MACE-MPA-0 (machine-learned potential) predicts that TiP-type HfP has a lowest ω_opt(Γ) (< 0 if imaginary) of 72.69 cm-1.

DFT-LDA predicts that rhombohedral ordered AlAs0.5Sb0.5 (space group R3m, no. 160) (+1.5% (0001) biaxial strain, out-of-plane dimension fixed) has a lowest ω_opt(Γ) (< 0 if imaginary) of 58.69 cm-1.

MACE-MPA-0 (machine-learned potential) predicts that trigonal AgSbSeTe (space group P3m1, no. 156) has a lowest ω_opt(Γ) (< 0 if imaginary) of 44.77 cm-1.

DFT (PBE) gives cubic YPb2BiO6 (space group Fm-3m, no. 225) a lowest ω_opt(Γ) (< 0 if imaginary) of -193.2 cm-1.

SevenNet-l3i5 (machine-learned potential) predicts that rhombohedral ordered Sn0.5Ge0.5S (space group R-3m, no. 166) has a lowest ω_opt(Γ) (< 0 if imaginary) of -106.8 cm-1.

r2SCAN meta-GGA gives rhombohedral Ni3SO6 (space group R3, no. 146) (keeping the Ni3SeO6 lattice) a lowest ω_opt(Γ) (< 0 if imaginary) of 126.4 cm-1.

DFT (PBE) gives an atomically thin sheet of ordered W0.5Mo0.5Te2 a lowest ω_opt(Γ) (< 0 if imaginary) of 70.06 cm-1.

DFT (PBEsol) predicts that alpha-WSi2 (-1.5% isotropic strain within the (001) plane) has a lowest ω_opt(Γ) (< 0 if imaginary) of 279.3 cm-1.

MACE-MPA-0 (machine-learned potential) predicts that L10 FeNi (space group P4/mmm) has a lowest ω_opt(Γ) (< 0 if imaginary) of 167.7 cm-1.

MACE-MPA-0 (machine-learned potential) predicts that Ti4InAlC2 (space group P-6m2) has a lowest ω_opt(Γ) (< 0 if imaginary) of 74.58 cm-1.

r2SCAN meta-GGA predicts that Cd2Bi (space group P6/mmm) has a lowest ω_opt(Γ) (< 0 if imaginary) of -37.74 cm-1.

DFT (PBE) gives orthorhombic PdCuSnBi (space group Pmm2, no. 25) a lowest ω_opt(Γ) (< 0 if imaginary) of 35.38 cm-1.

r2SCAN meta-GGA gives a sheet of In2SeS a lowest ω_opt(Γ) (< 0 if imaginary) of 41.83 cm-1.

DFT (PBEsol) predicts that tetragonal K2PdBr4 (space group P4/mmm, no. 123) has a lowest ω_opt(Γ) (< 0 if imaginary) of 47.34 cm-1.

DFT (PBE) gives B2 NiMn (space group Pm-3m) (+2% biaxial strain in the (001) plane) a lowest ω_opt(Γ) (< 0 if imaginary) of 228.7 cm-1.

Tersoff (force field) predicts that orthorhombic ordered Ge0.375Si0.625 (space group Pmm2, no. 25) (+3% isotropic strain within the (001) plane) has a lowest ω_opt(Γ) (< 0 if imaginary) of 122.3 cm-1.